{"compound": "ordered Mg0.5Hg0.5Te", "space_group": "Pmn2_1, no. 31", "method": "LMBJ", "computed bandgap [eV]": 1.2}
{"compound": "SrGe2O5", "space_group": "P-1, no. 2", "method": "DSH", "computed bandgap [eV]": 5.7}